the barium scandium palladium antimonide Ba2ScPd4Sb3 (P-4m2, #115) was studied in r2SCAN-L, where its density of states within about 0.4 eV of the Fermi level equals 0.573 states/eV per atom.

Within r2SCAN+rVV10, Ag3InAl2Se6 (I-4) (remark: doubtful: it includes the strain energy of another functional's geometry) is found to have a formation energy of -0.64 eV/atom.

Within HSE, a Ti6C3N2(110) slab (C2/m, #12) (4.3 Å thick) is found to have a density of states within about 0.2 eV of the Fermi level of 0.371 states/eV per atom.

Within r2SCAN+rVV10, a Cu_{Ta} center in 1T-tantalum disulfide (1-in-9 replacement) is found to have a density of states within about 0.4 eV of the Fermi level of 0.360 states/eV per atom.

A neutral V_{H} center in PH4Br (phosphonium bromide) (P4/nmm, #129) (48-atom cell, μi = μi(pure element)) was studied in rVV10, where its formation energy equals 1.44 eV.

Within HSE, a freestanding sheet of PdGeS3 (Cmc2_1, #36) (N = 2 layers) is found to have a calculated band gap of 1.81 eV.

Within LDA, Cs2NbClI5 (I4mm, #107) is found to have a density of states within about 0.4 eV of the Fermi level of 0.788 states/eV per atom.

Within HSE, the (110) surface of palladium zinc oxide Pd3Zn2O8 (C2/m, #12) (10.0 Å thick) is found to have an ionization energy of 7.44 eV.

Within vdW-DF2, a Ga2BN3(100) slab (Imm2, #44) (4.4 Å thick) is found to have an ionization energy of 5.62 eV.

Within GGA-PBEsol, a neutral V_{Sc} center in Mg2ScSbO6 (R3, #146) (40-atom cell, μi = μi(pure element)) is found to have a formation energy of 13.91 eV.

A Co_{Au} center in body-centered cubic gold (6.25% Co-doped) was studied in r²SCAN, where its lattice constant a equals 3.260 Å, its mean distance from the doped site to its 8 nearest neighbours equals 2.756 Å and its change in volume per atom equals -1.762 %.

Within MACE-MPA-0 (machine-learned potential), a Hf_{Sc} center (10-fold site) in scandium iron silicide Sc3FeSi3 (C2/m, #12) (1-in-18 replacement) is found to have a substitution energy of -0.03 eV.

Within LDA, an intermetallic Ti5In2Bi(100) slab (I4/mmm, #139) (8.4 Å thick) is found to have a work function of 4.24 eV.

Within PET-OMat-S (machine-learned potential), intermetallic RhZn2Ga (P6_3/mmc, #194) is found to have a volume of 15.7 Å³/atom.

Within HSE, the (100) surface of calcium palladium antimonide Ca2Pd3Sb2 (C2/m, #12) (5.0 Å thick) (remark: doubtful: it includes the strain energy of another functional's geometry) is found to have a surface energy of 0.77 J/m2.

Within SOGGA, the gold cobalt oxide AuCoO2 (P6_3/mmc, #194) (remark: doubtful: the gap is so narrow that the bands may be crossed or inverted) is found to have a calculated band gap of 0.06 eV.

A (100)-oriented slab of intermetallic HfZrMo (t ≈ 8 Å, outermost Zr atoms replaced with Ti) was studied in r²SCAN, where its work function equals 3.32 eV.

Within r²SCAN, a neutral Cu-on-Si antisite in BaCuSi2O6 (I4/mmm) (40-atom cell) is found to have a mean outward shift of the defect site's first shell of neighbours of 0.268 Å and a largest shift of a host atom of 0.431 Å.

Within HSE, an intermetallic RhCoPt2(11-20) slab (R-3m, #166) (5.4 Å thick) is found to have a net magnetic moment of 1.16 μB/atom.

Within r²SCAN, the (10-10) surface of magnesium cadmium zinc selenide MgCdZnSe3 (P6_3mc, #186) (7.2 Å thick) is found to have a calculated smallest direct gap of 2.201 eV.

A freestanding sheet of ZrS2 (zirconium disulfide) (R-3m, #166) (N = 5 layers) was studied in rVV10, where its electron affinity equals 5.56 eV.

Within GGA-PBEsol, a neutral Fe_{Nb} center (12-fold site) in niobium iron silicide Nb5Fe4Si4 (I4/m, #87) (26-atom cell, μi = μi(pure element)) (remark: doubtful: the cells may be in different spin or electronic states, so their differences needn't come from the stated change) is found to have a formation energy of 1.07 eV.

Within LDA, an ordered YTe0.5S0.5(11-20) slab (P6_3/mmc, #194) (10.0 Å thick) (remark: doubtful: it includes the strain energy of another functional's geometry) is found to have a surface energy of 1.20 J/m2.

Ca4Ta4SO13 (Pmm2, #25) (middle dopant pair) was studied in r²SCAN, where its interaction energy of the pair (negative for attraction) equals -2.236 eV.